Simulation summary

crystal	case	theory	remark	transition-state energy (relative to the separated reactants) [eV]	activation barrier (from the adsorbed state) [eV]	shift of the transition-state energy by the inhibitor (inhibited less uninhibited surface, each at its best site) [eV]
pristine TiC(100)	reaction Ru(tmm)(CO)3 → Ru(tmm)(CO)2* + CO* (Ru(tmm)(CO)3 = tricarbonyl(trimethylenemethane)ruthenium) at a full inhibitor layer of butanethiol (bound by BuSH → C4H9S* + H*; 2.5 per nm²), 1.21 nm² supercell	rev-vdW-DF2//r2SCAN+rVV10	not checked against measurements; an unconfirmed saddle	0.23	0.75	0.70